First-principles data

## short-circuited Ru(0001)/Hf0.5Zr0.5O2(111)/Ru(0001) capacitor with a polar Pca2_1 film, 6 cation planes thick, ordered alloy, hcp Ru strained to fit the film, abrupt single-domain model, polarization counted from cubic fluorite, with Zr in place of all the outermost cations at its top interface
PBEsol on r2SCAN+rVV10 geometries results
remark: not checked against measurements; such voltages were far off in lab checks, mostly with the wrong sign
top-minus-bottom electron barrier asymmetry at D = 0, expressed as a voltage: 0.04 V

## C [Fd-3m], Re on a lattice site, μ_tot(q = 0) = 1 μB, μ_tot(q = -1) = 0 μB
HISS results
remark: such values missed their lab check
relaxation energy in charge state 0, from the equilibrium geometry of charge state -1: 0.03 eV
S (q = 0, from the q = -1 geometry): 0.34
effective phonon frequency ħΩ for charge state 0 in the 0/-1 configuration coordinate diagram: 87 meV
relaxation energy in charge state -1, from the equilibrium geometry of charge state 0: 0.03 eV
S (q = -1, from the q = 0 geometry): 0.34
effective phonon frequency ħΩ for charge state -1 in the 0/-1 configuration coordinate diagram: 90 meV

## a-InGaZnO4 with 6.9 surface OH sites per nm², band of the Ga-C stretch of CH3 bonded to Ga (one mode per cell) at the reacting site after the step O-GaMe2* + H2O → O-GaMe(OH)* + CH4 (earlier: GaMe3 binds at O-H and loses Me as CH4), cell area 1.2 nm²
r2SCAN+rVV10 results
remark: such values missed their lab check in r2SCAN+rVV10; one small patch, and a learned potential made the glass; the product may have lower forms
harmonic normal-mode frequency: 602 cm^-1
harmonic frequency with H replaced by D: 559 cm^-1

## sinoite (Si2N2O), complex formed by an O vacancy and Al replacing Si, charge -1, C1 symmetry, local vibrational mode: the highest of 2, mostly of atoms other than the defect's Al, in a phonon gap
PBEsol at r2SCAN's lattice results
remark: its lab check passed, but had no case like this
mode frequency (harmonic): 856 cm^-1